- InAsS3, 2D form: mBEEF electron affinity χ 4.91 eV
- BaHOCl in Pnma, (010) surface, 9.5 Å film: GGA-PBEsol electron affinity χ 1.11 eV
- Ti3Pt2NiGe3(11-20) surface in P3m1, film 8.2 angstroms in thickness: HSE electron affinity χ 4.01 eV
- RbZnP(11-20) surface in P-6m2, film 12.2 angstroms in thickness: LDA electron affinity χ 2.50 eV
- CuSe2Cl in P2_1/c, 2D form, layer count 1: rVV10 electron affinity χ 4.96 eV
- In5N3P2(11-20) surface in R3m, film 5.6 angstroms in thickness: GGA-PBEsol electron affinity χ 4.59 eV
- BeZnSe2(010) surface in Pmn2_1, film 7.6 angstroms in thickness: HLE17 electron affinity χ 3.72 eV
- Cd3Zn2Se2Te3(010) surface in Imm2, film 8.7 angstroms in thickness: r²SCAN electron affinity χ 3.82 eV